Task: estimate the DFT (r2SCAN) result for a thin film exposing the (110) face of YPdNiIn (roughly 9 Å in thickness, outermost In sites occupied by Sn).
Answer: calculated bandgap 0.0 eV